Simulation summary

- MoCu3Co2 (P-6m2): PBEsol theoretical density 9.347 g/cc, average nearest-neighbor distance 2.521 Å, a-axis lattice constant 2.553 Å, c-axis length 12.73 Å, ⟨d_NN⟩ (Cu site, 12-fold coordination) 2.569 Å
- KNbO3 (Amm2), at 10 GPa: RS-DDH theoretical band gap 3.4 eV
- Ga4SnSb2Te (Fmm2), I-42m order: r²SCAN a-axis lattice constant 8.711 Å, b 8.716 Å, c-axis length 12.39 Å, theoretical density 5.429 g/cc, average nearest-neighbor distance 2.645 Å
- BeMnO2 (I-42d), on the lattice of BeCdO2: PBEsol single-crystal elastic constant C44 85.34 GPa, maximum site-projected spin moment 4.401 μB, Voigt-Reuss-Hill Poisson ratio ν_VRH 0.271, polycrystalline longitudinal sound velocity 6.977 km/s, isotropic aggregate V_S 3.914 km/s, elastic Debye temperature θ_D 594.0 K
- KHfTe2 (R3m): LDA average DOS within approximately ±0.2 eV of the Fermi level 0.461 states/eV per atom, average band velocity magnitude at E_F 4.843 10⁵ m/s
- CoAu6 (R-3m): PET-OMat-S (machine-learned potential) Voigt–Reuss–Hill shear modulus 6.61 GPa, E_Hill 19.51 GPa, single-crystal elastic constant C11 162.1 GPa, single-crystal elastic constant C12 139.0 GPa, single-crystal elastic constant C13 113.9 GPa, single-crystal elastic constant C33 147.4 GPa
- Cu2SnBi (P-6m2): N12 (remark: doubtful: it includes the strain energy of another functional's geometry) total energy minus that of the P-3m1 configuration in which 50% of pairs are unlike 0.019 meV atom⁻¹
- C6H18N8O6Te2 (P-1): r2SCAN+D3(BJ) CBM effective mass 2.59 mₑ
- KLiSn4Br10 (I422), on the lattice of KLiSn4I10: optB88-vdW theoretical band gap 2.5 eV
- Cs3RuO4 (I4/mmm): TM total magnetic moment per atom 0.1 μB per atom
- Mn4Co3Pd (P4/mmm): PBEsol single-crystal elastic constant C44 122.1 GPa, Voigt-Reuss-Hill Poisson ratio ν_VRH 0.287, polycrystalline longitudinal sound velocity 6.138 km/s, isotropic aggregate V_S 3.354 km/s, elastic Debye temperature θ_D 487.1 K
- LaNd2SnO (P4/mmm), +2% biaxial strain in the (001) plane: PET-OMat-S (machine-learned potential) strain energy per atom 6.310 meV atom⁻¹, mean in-plane stress σ_∥ (positive = tensile) 1.887 GPa
- CrPtPd6 (P4/mmm): PET-OMat-S (machine-learned potential) single-crystal elastic constant C44 84.77 GPa, Voigt-Reuss-Hill Poisson ratio ν_VRH 0.256, polycrystalline longitudinal sound velocity 3.884 km/s, isotropic aggregate V_S 2.224 km/s, elastic Debye temperature θ_D 297.9 K
- C2H8FN4O4P (Cc), -1% uniaxial strain along [001]: rVV10 theoretical band gap 4.9 eV
- FeIrPt6 (I4/mmm), +1% biaxial strain in the (001) plane: r²SCAN volume per atom 15 Å^3/atom
- Pb3Sb2O8 (C2/m): r2SCAN+rVV10 theoretical minimum direct band gap 2.579 eV
- CoCu8 (I4/mmm): PET-OMat-S (machine-learned potential) Voigt–Reuss–Hill shear modulus 52.86 GPa, E_Hill 141.6 GPa, single-crystal elastic constant C11 235.1 GPa, single-crystal elastic constant C12 76.17 GPa, single-crystal elastic constant C13 129.2 GPa, single-crystal elastic constant C33 183.1 GPa
- SrPbF6 (R-3), on the lattice of BaPbF6: rev-vdW-DF2 theoretical minimum direct band gap 3.037 eV
- Mn4FeRu3Ni4Ga4 (P-43m), +0.75% uniaxial strain along [111]: r2SCAN+rVV10 theoretical band gap 0.0 eV
- Ba2RhPdSn4 (Amm2), at 6 GPa: PBEsol+DMFT largest local d moment surviving at long times in the paramagnet 0.015 μB, largest instantaneous d-electron local moment 1.081 μB, quasiparticle mass enhancement 1/Z 1.019
- B2 TaRu (Pm-3m): HSE06 (remark: doubtful: it includes the strain energy of another functional's geometry) formation energy per atom -0.4 eV atom⁻¹
- CrMnPt4Al2 (P4/mmm): PBEsol (remark: not the ground state) total magnetic moment per atom 0.9 μB per atom
- Pd6AgAuZn4 (I4/mmm): r²SCAN formation energy per atom -0.5 eV atom⁻¹
- SrNbPO2 (P4/mmm): WC (remark: doubtful: it includes the strain energy of another functional's geometry) formation energy per atom -2.0 eV atom⁻¹